At the vdW-DF level, a Ni_{Ir} center in trigonal Al4CuAg2Ir (No. 156) (1-in-4 replacement) (remark: doubtful: it includes the strain energy of another functional's geometry) shows a ΔE_sub of 0.85 eV.